formula & system & method & remark & ground-state Bader charge of Cu [e] & Q$_{Bader}$ of Cu (final state, incl. core-hole charge) [e] \\
\hline
adsorbate-free Cu (111) facet & surface Cu atom (bonded to 9 Cu, and to C of the adsorbate; 0.1 Å above the adsorbate-free surface's top heavy atom) beside intact adsorbed (1,3-cyclohexadiene)(methylcyclopentadienyl)iridium, coverage 0.67 per nm² & r²SCAN on r²SCAN+rVV10 geometries & partly dissociated, with a bond stretched by over 18% & 0.11 & 0.60 \\
bare (111) face of Cu$_{2}$O & surface Cu atom (bonded to O, and to Cl of the adsorbate; 0.7 Å below the adsorbate-free surface's top heavy atom) beside reacted SiMe3Cl (split into C3H9Si (on Cu and O) and Cl (on Cu)), coverage 0.81 per nm² & r²SCAN on r²SCAN+rVV10 geometries & another termination may be more stable; the surface is metastable, as it has a lower form; includes a rearrangement of the slab; other products may be lower & 0.49 & 1.05 \\